| compound | symmetry | case | theory | DOS within ~0.2 eV of E_F [states/eV per atom] | ⟨v_F⟩ [10⁵ m/s] |
|---|---|---|---|---|---|
| Ag3Pt | Cmmm | in the CoAg3 lattice | DFT-PBEsol | 0.321 | 9.671 |